First-principles data

SrNiGe2 (R-3m), (11-20) facet, thickness t = 8.0 Å
functional: r²SCAN+rVV10
surface energy γ: 1.1 J/m^2

ordered CaAuP0.5Sb0.5 (P3m1), (11-20) facet, thickness t = 6.7 Å
functional: PET-OMat-S (machine-learned potential)
surface energy γ: 0.4 J/m^2